Simulation summary

compound	symmetry	case	functional	remark	result
Ca2SF2	I4/mmm, no. 139	-	WC	-	theoretical electronic band gap 3.2 eV
CaNbO4	P-1, no. 2	(110) facet, 3.7 Å film	r²SCAN	-	ionization energy 6.3 eV
BiSbV2O8	I-4	-	GGA-PBEsol	doubtful: the cell and its end members may not have kept one structure	BiVO4–SbVO4 mixing energy (I41/a endmembers as reference) 2.267 meV per atom
Zr3Nb2MoN6	P-6m2	-	r²SCAN+SOC	-	mean density of states in a window of roughly ±0.4 eV centred on EF 0.433 states/eV per atom
Ti6PdSb2	P31m, no. 157	-	DFT-LDA	-	mean density of states in a window of roughly ±0.4 eV centred on EF 0.959 states/eV per atom
V3Mo5N8	P2/m, no. 10	neutral Mo vacancy (site 1 of 4), 32-atom cell	HSE	-	mean density of states in a window of roughly ±0.4 eV centred on EF 0.278 states/eV per atom
Co2B	I4/mcm, no. 140	Ti atom occupying a Co lattice site, 1 in 16	GGA-PBEsol	-	a-axis lattice constant 4.945 Å; c-axis lattice parameter 4.202 Å; average distance from the dopant site to its 15 nearest neighbors 2.482 Å; relative change in volume per atom 2.131 %
Sc5Ru4Au	P4/mmm, no. 123	(110) facet, 9.1 Å film	GGA-PBEsol	-	mean density of states in a window of roughly ±0.2 eV centred on EF 0.853 states/eV per atom
PtSe2	R-3m	sheet, 3 layers	HSE	-	ionization energy 5.3 eV
BaSr7Pb2Te10	Amm2	-	r²SCAN	-	hole effective mass (harmonic mean over directions) 0.258 m0; Sr4PbTe5–Ba4PbTe5 mixing energy (I4/mmm endmembers as reference) 6.112 meV per atom
ordered Ta0.5Nb0.5C	R3m, no. 160	(11-20) facet, 7.7 Å film	GGA-PBEsol	-	mean density of states in a window of roughly ±0.2 eV centred on EF 0.467 states/eV per atom
K4InBr5	I4/m	-	HISS	-	theoretical electronic band gap 4.0 eV
BaGeP2	I-42d	(110) surface, 10.2 Å film	HISS	-	theoretical direct band gap 2.267 eV
ordered W0.5Mo0.5Se1.5Te0.5	P-3m1, no. 164	Sb atom occupying a Se lattice site (site 1 of 3), 1 in 24	vdW-DF2	-	theoretical largest energy gap near the Fermi level 0.223 eV; theoretical highest occupied to lowest unoccupied eigenvalue gap 0.000 eV
SrZnC2N4	P2_1/m, no. 11	O atom occupying a N lattice site (site 2 of 3), 1 in 16	DFT-LDA	-	cell spin magnetic moment 0.998 μ_B; largest local magnetic moment (spin contribution) 0.249 μ_B
Ba8Pt3Pd2	C2/m, no. 12	-	GGA-PBEsol	without LO-TO splitting	maximum zone-center phonon frequency (no LO-TO splitting) 118 1/cm
Ba2Au	I41/amd	-	r²SCAN	-	a-axis lattice constant 9.503 Å; c-axis lattice parameter 13.44 Å
Cs2RbGaF6	Fm-3m	neutral Rb vacancy, 40-atom cell	r²SCAN+D3(BJ)	-	theoretical largest energy gap near the Fermi level 7.303 eV; theoretical highest occupied to lowest unoccupied eigenvalue gap 0.000 eV
PdNiF2	R-3m, no. 166	(11-20) facet, 5.7 Å film	BLYP	doubtful: it includes the strain energy of another functional's geometry	specific surface energy 0.5 J m-2
L12 NbRu3	Pm-3m, no. 221	Cd atom occupying a Nb lattice site, 1 in 8	r²SCAN	-	a-axis lattice constant 3.876 Å; average distance from the dopant site to its 12 nearest neighbors 2.762 Å; relative change in volume per atom 0.317 %
Sr2Mn2OSe2F2	I4/mmm, no. 139	-	HSE	-	theoretical largest energy gap near the Fermi level 2.712 eV; theoretical highest occupied to lowest unoccupied eigenvalue gap 2.712 eV; largest local magnetic moment (spin contribution) 4.463 μ_B
PtAg3	Pm-3m	Ir substituting for Pt, 1 in 8	BLYP	-	mean density of states in a window of roughly ±0.4 eV centred on EF 0.416 states/eV per atom
CuAgHgSiS4	I-4	-	evGW0@r²SCAN	-	theoretical electronic band gap 1.1 eV
Ti2Co6B	Fm-3m, no. 225	-	r²SCAN	doubtful	ΔHf -0.3 eV atom⁻¹
ordered Sc2S2.5Se0.5	C2/m, no. 12	(010) facet, 7.4 Å film	HSE	-	mean nearest-neighbour distance 2.459 Å; film thickness measured between the outermost atomic centers 6.686 Å; shortest interatomic contact 2.358 Å
Ta3MoN4	P2/m, no. 10	(110) facet, 7.5 Å film	r²SCAN	-	E_vac − EF 4.4 eV
TiSnPtS6	Cm, no. 8	two-dimensional crystal, 1 layer	r²SCAN+SOC	-	ionization energy 6.4 eV
Au4CuInSn6	P1	neutral Sn vacancy (next to 3 Au and 1 Cu), 24-atom cell, from the pure elements	OFR2	doubtful: it includes the strain energy of another functional's geometry	E_form 0.5 eV
CoNi5	P4/mmm, no. 123	(101) facet, 4.8 Å film	r²SCAN	-	mean nearest-neighbour distance 2.384 Å; film thickness measured between the outermost atomic centers 3.922 Å; shortest interatomic contact 2.332 Å
InGa5P6	Pmm2, no. 25	neutral P vacancy (site 1 of 4), 24-atom cell	DFT-LDA	doubtful	cell spin magnetic moment 0.000 μ_B; largest local magnetic moment (spin contribution) 0.000 μ_B
TaMnGe	P-62m, no. 189	(10-10) facet, 5.6 Å film	MACE-MPA-0 (machine-learned potential)	-	specific surface energy 2.1 J m-2
ordered Hf0.8Zr0.2S0.2Te1.8	Cm, no. 8	-	PET-OMat-S (machine-learned potential)	doubtful: it includes the strain energy of another functional's geometry	ΔHf -0.9 eV atom⁻¹